Calculated properties

[DFT (PBEsol)] Si(110) covered with hydrogen except at the reacting site, band of the Si-H stretch of SiH bonded to three Si (2 modes per cell) at the reacting site after the step SbH3(g) → SbH2* + H* (at two bonded surface atoms (bare Si and bare Si)), supercell cross-section 1.3 nm² (remark: the product may have lower forms): harmonic wavenumber (intensity-weighted mean) = 2066 cm-1